Simulation summary

Within ωB97X-D3(BJ), gaseous Sb(NHMe)3 (name: tris(methylamido)antimony) is found to have a net Hirshfeld charge on the Sb atom of 0.44 e, a least positive Hirshfeld charge on one methylamido ligand of -0.15 e and a most positive Hirshfeld charge on one methylamido ligand of -0.14 e.